Ge2TcO6 [P-31m] | r²SCAN (remark: with a gain too small to trust) | spin-spiral rotation angle per unit length 607 ° per nm | modulation period of the spiral spin structure 6 angstrom | angular deviation δθ from collinearity for the nearest twisted spin pair in the magnetic spiral 27 °